Computed values

| Compound | Case | Theory | Remark | Standard ΔG at 25 °C [kJ/mol] |
|---|---|---|---|---|
| aqueous conversion of [Cu(C6H8N3O2)(H2O)4]⁺ (octahedral, doublet, ligand bound by 1 amine N and 1 ring N, protonated at ring N) to [Cu(C6H8N3O2)(H2O)2]⁺ (square pyramidal, doublet, ligand bound by 1 amine N, 1 carboxyl O and 1 ring N, protonated at ring N) | balanced by liquid water; ligand, in any protonation state: L-histidinate | r2SCAN-D4/SMD//B3LYP-D4 with no outer waters | not checked against measurements | -6.6 |
| aqueous conversion of [Ti(C6H6O7)(OH)(H2O)2]⁺ (distorted octahedral, singlet, ligand bound by 1 alcohol O and 2 carboxyl O, protonated at carboxyl O ×2) to [TiO(C6H7O7)(H2O)2]⁺ (octahedral, singlet, ligand bound by 1 alcohol OH and 2 carboxyl O, protonated at carboxyl O ×2 and coordinated alcohol O) | balanced by liquid water; ligand, in any protonation state: citrate | r2SCAN-D4/SMD//B3LYP-D4 with no outer waters | not checked against measurements | 27.7 |
| aqueous conversion of [WOF2(OH)2]⁻ (distorted trigonal bipyramidal, doublet) to [WOF2(OH)2(H2O)]⁻ (octahedral, doublet) | balanced with H2O(l) | r2SCAN-D4/SMD//B3LYP-D4 with no outer waters | not checked against measurements | 2.0 |
| aqueous conversion of [Pb(CH2N5)(OH)(H2O)3] (roughly square pyramidal, singlet, ligand bound by 1 ring N) to [Pb(CH2N5)(OH)(H2O)] (trigonal pyramidal, singlet, ligand bound by 1 ring N) | balanced by liquid water; ligand, in any protonation state: 5-aminotetrazolate | ωB97M-V/SMD//B3LYP-D4 with no outer waters | not checked against measurements | -13.0 |
| aqueous conversion of [Mn(C2H3O2)(H2O)5]²⁺ (octahedral, quintet, ligand bound by 1 carboxyl O) to [Mn(C2H4O2)(OH)(H2O)4]²⁺ (octahedral, quintet, ligand bound by 1 carboxyl O, protonated at carboxyl O) | balanced by liquid water; ligand, in any protonation state: acetate | r2SCAN-D4/SMD//B3LYP-D4 with no outer waters | not checked against measurements | -10.1 |
| aqueous conversion of [Bi(C6H6O7)(H2O)5]⁺ (distorted dodecahedral, singlet, ligand bound by 1 alcohol OH and 2 carboxyl O, protonated at carboxyl O and coordinated alcohol O) to [Bi(C6H6O7)(H2O)3]⁺ (pentagonal pyramidal, singlet, ligand bound by 1 alcohol OH and 2 carboxyl O, protonated at carboxyl O and coordinated alcohol O) | balanced by liquid water; ligand, in any protonation state: citrate | r2SCAN-D4/SMD//B3LYP-D4 with no outer waters | not checked against measurements | 2.8 |
| aqueous conversion of [Cd(C6H5O7)(OH)(H2O)]²⁻ (roughly trigonal bipyramidal, singlet, ligand bound by 1 alcohol OH and 2 carboxyl O, protonated at coordinated alcohol O) to [Cd(C6H5O7)(OH)(H2O)2]²⁻ (trigonal bipyramidal, singlet, ligand bound by 1 alcohol OH and 1 carboxyl O, protonated at coordinated alcohol O) | balanced by liquid water; ligand, in any protonation state: citrate | ωB97M-V/SMD//B3LYP-D4 with no outer waters | not checked against measurements | 19.2 |
| aqueous conversion of [Cd(C2H4NO2)2(H2O)2] (distorted octahedral, singlet, ligand bound by 2 amine N and 2 carboxyl O) to [Cd(C2H4NO2)2] (tetrahedral, singlet, ligand bound by 2 amine N and 2 carboxyl O) | balanced by liquid water; ligand, in any protonation state: glycinate | r2SCAN-D4/SMD//B3LYP-D4 with no outer waters | not checked against measurements | 12.5 |